DFT results

ordered Ge$_{0.6}$Si$_{0.4}$ (space group I4$_1$/amd, No. 141), neutral Si-on-Ge antisite (Si$_\text{Ge}$) (next to 4 Ge), germanium-rich, 30 atoms/cell / DFT-PBEsol / formation energy 0.0 eV
Hf2FeIr2CoGa2 (space group P-4m2), neutral Co vacancy, 32-atom cell, from the pure elements / MACE-MPA-0 (machine-learned potential) / formation energy 0.0 eV
Cu$_{10}$MgSr (space group Pmmm, No. 47), neutral Cu vacancy (V$_\text{Cu}$) (site 4 of 5), relative to the pure elements, supercell of 24 atoms / r²SCAN+SOC (remark: doubtful: it includes the strain energy of another functional's geometry) / formation energy 0.6 eV
PtCs$_2$SSe (space group Imm2, No. 44), neutral Pt vacancy (V$_\text{Pt}$), relative to the pure elements, supercell of 35 atoms / DFT-r2SCAN / formation energy 2.6 eV
PtIrMg$_4$Si$_2$ (space group P$\bar{6}$m2, No. 187), neutral Pt vacancy (V$_\text{Pt}$), relative to the pure elements, supercell of 32 atoms / PET-OMat-S (machine-learned potential) / formation energy 4.3 eV
ordered Zr$_2$Ge$_{0.5}$Si$_{0.5}$ (space group P4/mcc, No. 124), neutral Ge-on-Si antisite (Ge$_\text{Si}$), relative to the pure elements, supercell of 24 atoms / DFT-PBEsol / formation energy 0.1 eV
AlK$_3$O$_3$ (space group C2/m, No. 12), neutral Al vacancy (V$_\text{Al}$), relative to the pure elements, supercell of 28 atoms / SevenNet-0 (machine-learned potential) / formation energy 10.6 eV
VHfF$_6$ (space group Fm$\bar{3}$m, No. 225), neutral F vacancy (Vac$_\text{F}$), relative to the pure elements, supercell of 32 atoms / DFT-HSE06 / formation energy 6.6 eV